Simulation summary

anti-Ruddlesden-Popper Ca4Sb2O [I4/mmm]
functional: GGA-PBE
softest optical mode frequency at q = 0 (negative if unstable): 56.35 cm-1

β-diplatinum silicide, ε<sub>biax</sub> = -3% in the (0001) plane
functional: rev-vdW-DF2
theoretical bandgap energy: 0.00 eV